When Be replacing Al in Nb2AlC MAX phase (P63/mmc) (1-in-8 replacement) is calculated with r²SCAN, the substitution energy is 1.38 eV.
We ran r²SCAN on Cs2LaAgI6 (P-3m1) and found that its hole eff. mass (directional harmonic avg.) is 1.119 m_0.
When Ge2 Ir1 Ni1 (Pmc21) is calculated with AM05, the D(E) averaged from about 0.4 eV below to about 0.4 eV above EF is 0.330 states/eV per atom.
When the (100) facet of Nb3 Si2 (P4/mbm) (film 16.8 angstroms in thickness) is calculated with optB88-vdW, the D(E) averaged from about 0.2 eV below to about 0.2 eV above EF is 0.667 states/eV per atom.
When Na replacing Hg in Cu1 Ga1 Hg2 Se4 (I-42m) (1-in-8 replacement) is calculated with GGA-PBEsol, the substitution energy is -0.80 eV.
We ran r2SCAN+rVV10 on N replacing S (4-fold site) in Ba1 Co2 S3 (Cmcm) (1-in-12 replacement) and found that its D(E) averaged from about 0.4 eV below to about 0.4 eV above EF is 0.421 states/eV per atom, its electron spin polarization in an energy window around EF is -27.29 %, its total spin magnetic moment of the cell is 18.38 μB and its maximum local spin moment is 2.183 μB.
When Ba1 Ge4 Pd6 (P-6m2) is calculated with r2SCAN+SOC, the D(E) averaged from about 0.4 eV below to about 0.4 eV above EF is 0.415 states/eV per atom.
When Ag3 Ga1 Sr3 Zn7 (P1) (far configuration) is calculated with r²SCAN (remark: doubtful: the reference from which the result counts may be unsound), the pair interaction energy (negative = attractive) is 0.038 eV.